Computed values

Task: estimate the HSE06 result for ordered W0.5Mo0.5C (P-6, No. 174).
Answer: D(E) averaged from about 0.4 eV below to about 0.4 eV above EF 0.163 states/eV per atom